DFT results

GGA-PBE run on Nb2SnNiO8 (C2/m, no. 12), (001) biaxial strain, ε = -0.5% finished: atomic volume = 14 A^3/atom
GGA-PBE run on Cd4Se2STe (Pmm2, no. 25) finished: atomic volume = 30 A^3/atom
r²SCAN run on FeTa4Te4Se4 (F-43m, no. 216) (remark: not the ground state) finished: maximum local spin moment = 3.267 μ_B
GW (G0W0@PBE) run on Mg3CdS3Te (P3m1, no. 156), (0001) biaxial strain, ε = +2% finished: calculated direct gap Eg,dir = 2.343 eV